DFT results

HSEsol predicts that the MgScS₂ (101̄0) surface in R3̄m (film 10.4 angstroms in thickness) has a density of states within about 0.2 eV of the Fermi level of 0.197 states/eV per atom.
r²SCAN gives the (001) surface of Ti5Mo in P-1 (6.6 Å film) a density of states within about 0.2 eV of the Fermi level of 1.799 states/eV per atom.
LDA predicts that AuIn6Bi2 in P2/m has a density of states within about 0.2 eV of the Fermi level of 0.461 states/eV per atom.
GGA-PBEsol gives the SrIrCoSi₂ (100) surface in I4̄m2 (film 6.0 angstroms in thickness) a density of states within about 0.2 eV of the Fermi level of 0.578 states/eV per atom.
r²SCAN predicts that the Mg₃Sc₄Ru (110) surface in P4/mmm (film 4.5 angstroms in thickness) has a density of states within about 0.2 eV of the Fermi level of 0.831 states/eV per atom.
GGA-PBEsol gives the Ca₂Zn₃ (100) surface in Immm (film 4.4 angstroms in thickness) (remark: doubtful) a density of states within about 0.2 eV of the Fermi level of 1.052 states/eV per atom.
HSE12s predicts that LaRu₂Ge₂ in I4/mmm has a density of states within about 0.2 eV of the Fermi level of 0.340 states/eV per atom.
r2SCAN+SOC predicts that ZrRhZnIn in F4̄3m has a density of states within about 0.2 eV of the Fermi level of 0.406 states/eV per atom and a mean Fermi velocity of 2.821 10⁵ m/s.
HSE predicts that Ag₇Al₃ in P1̄ (remark: doubtful) has a density of states within about 0.2 eV of the Fermi level of 0.204 states/eV per atom.
GGA-PBEsol gives the NbCoAl (010) surface in Pnma (film 5.8 angstroms in thickness) a density of states within about 0.2 eV of the Fermi level of 0.808 states/eV per atom.
r²SCAN predicts that the (100) surface of LaFeSi2 in Cmcm (4.1 Å film) has a density of states within about 0.2 eV of the Fermi level of 0.823 states/eV per atom.
r2SCAN+SOC predicts that the La₃P₂ (112̄0) surface in R3̄m (film 8.3 angstroms in thickness) has a density of states within about 0.2 eV of the Fermi level of 0.825 states/eV per atom.
OFR2 predicts that the Ti₂Co₂NiSi₄ (112̄0) surface in P3̄m1 (film 7.6 angstroms in thickness) has a density of states within about 0.2 eV of the Fermi level of 0.641 states/eV per atom.
HSE gives the (100) surface of La3Bi2Te in Immm (9.2 Å film) a density of states within about 0.2 eV of the Fermi level of 0.479 states/eV per atom.
HSE gives the Zr₂V₃Pt (101̄0) surface in P6₃/mmc (film 4.4 angstroms in thickness) a density of states within about 0.2 eV of the Fermi level of 0.912 states/eV per atom.
HISS predicts that the Fr₂NbBr₆ (110) surface in Fm3̄m (film 11.4 angstroms in thickness) has a density of states within about 0.2 eV of the Fermi level of 0.558 states/eV per atom.
HSE predicts that the Hf₂Ta₂C₃ (001) surface in C2/m (film 5.3 angstroms in thickness) has a density of states within about 0.2 eV of the Fermi level of 0.329 states/eV per atom.
HSE predicts that the Y₅RuCu₄ (110) surface in P4/mmm (film 4.8 angstroms in thickness) (remark: doubtful) has a density of states within about 0.2 eV of the Fermi level of 0.567 states/eV per atom.
HSE03 gives a (10-10) film of Fe3Sn (about 9 Å thick, with Ge for the outermost Sn) a density of states within about 0.2 eV of the Fermi level of 0.357 states/eV per atom, a spin polarisation near the Fermi level of -40.19 % and a largest spin moment on one atom of 3.069 μB.
GGA-PBEsol gives the Zr₂RuPd (110) surface in P4/mmm (film 6.8 angstroms in thickness) a density of states within about 0.2 eV of the Fermi level of 0.722 states/eV per atom.
optB88-vdW predicts that the (10-11) surface of AlB2-type HfB2 in P6/mmm (19.2 Å film) has a density of states within about 0.2 eV of the Fermi level of 0.160 states/eV per atom.
r2SCAN+rVV10 gives the Rh₂Zn (001) surface in I4/mmm (film 16.4 angstroms in thickness) a density of states within about 0.2 eV of the Fermi level of 1.498 states/eV per atom.
GGA-PBEsol gives WPt₅ in Cmmm a density of states within about 0.2 eV of the Fermi level of 0.922 states/eV per atom.
r²SCAN gives the (11-20) surface of Co2PdNi in P-6m2 (3.8 Å film) a density of states within about 0.2 eV of the Fermi level of 0.894 states/eV per atom, a spin polarisation near the Fermi level of -65.48 % and a largest spin moment on one atom of 2.220 μB.
HSE gives HfZrTi2As2 in I4mm a density of states within about 0.2 eV of the Fermi level of 0.371 states/eV per atom.
GGA-PBEsol predicts that the Mo₅Ag (100) surface in P2/m (film 8.0 angstroms in thickness) has a density of states within about 0.2 eV of the Fermi level of 0.762 states/eV per atom.
GGA-PBEsol gives the YZrBi (100) surface in P4/nmm (film 6.5 angstroms in thickness) a density of states within about 0.2 eV of the Fermi level of 1.209 states/eV per atom.
r2SCAN+rVV10 predicts that the (100) surface of Zr3Fe in Cmcm (4.9 Å film) has a density of states within about 0.2 eV of the Fermi level of 0.824 states/eV per atom, a spin polarisation near the Fermi level of -41.26 % and a largest spin moment on one atom of 2.517 μB.
GGA-PBEsol predicts that the (11-20) surface of ZrNbAlC in P-6m2 (6.3 Å film) has a density of states within about 0.2 eV of the Fermi level of 0.637 states/eV per atom.
r2SCAN+SOC predicts that the Hf₂ZnN (112̄0) surface in R3̄m (film 4.8 angstroms in thickness) has a density of states within about 0.2 eV of the Fermi level of 0.469 states/eV per atom.
GGA-PBEsol predicts that the (010) surface of Nb2Ni2GeSi in Pmc21 (14.2 Å film) has a density of states within about 0.2 eV of the Fermi level of 0.774 states/eV per atom.
HSE predicts that the Ti₃Cu₂O (001) surface in P4₁32 (film 8.3 angstroms in thickness) has a density of states within about 0.2 eV of the Fermi level of 0.625 states/eV per atom.